First-principles data

MS-PBEl gives Ti6NiAl (Pm-3) a DOS near E_F (about ±0.2 eV) of 1.267 states/eV per atom.
LDA gives PbWS2Se2 (P-3m1) a DOS near E_F (about ±0.2 eV) of 0.390 states/eV per atom.
HSE06 predicts that MnPt2Al (Cmmm) (remark: not the ground state) has a DOS near E_F (about ±0.2 eV) of 0.202 states/eV per atom, a spin polarization P close to the Fermi level of 7.09 %, a shear modulus (VRH average) of 85.58 GPa, an E_Hill of 221.9 GPa, a largest on-site spin moment of 4.363 μ_B and a Poisson's ratio from the Hill-averaged bulk and shear moduli of 0.296.
SCAN+rVV10 gives ScPt5Ga2 (I4/mmm) a DOS near E_F (about ±0.2 eV) of 0.228 states/eV per atom.
r²SCAN gives YZnSn2 (P4/nmm) ([100] axis strained uniaxially by +3.6%) a DOS near E_F (about ±0.2 eV) of 0.379 states/eV per atom, a total energy per atom referenced to zero strain of 8.561 meV/atom and a uniaxial normal stress (compression negative) of 3.277 GPa.
HSE06 gives SrPdAgAsSb (P4/nmm) a DOS near E_F (about ±0.2 eV) of 0.354 states/eV per atom.
PBEsol gives Ti3PtSi4 (Pm) ([001] axis strained uniaxially by +1.5%) a DOS near E_F (about ±0.2 eV) of 0.631 states/eV per atom, a total energy per atom referenced to zero strain of 0.807 meV/atom and a uniaxial normal stress (compression negative) of 1.319 GPa.
HSEsol gives TaNbCo2Si4 (P-4m2) a DOS near E_F (about ±0.2 eV) of 0.496 states/eV per atom.
PBEsol predicts that Ba2Ag4InPb3 (P-4m2) has a DOS near E_F (about ±0.2 eV) of 0.516 states/eV per atom.
r²SCAN predicts that La4Ru4AlGa (C2) (+2.4% (100) biaxial strain, out-of-plane dimension fixed) has a DOS near E_F (about ±0.2 eV) of 0.460 states/eV per atom, a total energy per atom referenced to zero strain of 13.78 meV/atom and a mean biaxial stress (tension positive) of 3.938 GPa.
r²SCAN predicts that TiTaNbMo6 (P312) (+1.5% (0001) biaxial strain, out-of-plane dimension fixed) has a DOS near E_F (about ±0.2 eV) of 0.717 states/eV per atom, a total energy per atom referenced to zero strain of 10.69 meV/atom and a mean biaxial stress (tension positive) of 7.297 GPa.
r²SCAN predicts that In3S4 (P-43m) has a DOS near E_F (about ±0.2 eV) of 0.333 states/eV per atom and an energy relative to the Fd-3m phase of 67.87 meV/atom.